DFT results

At the r²SCAN+U+rVV10 level, Cl7 Li5 Mn1 [P2/m, no. 10] (remark: the magnetic order is undecided) shows a magnetic moment of 0.4 μB/atom.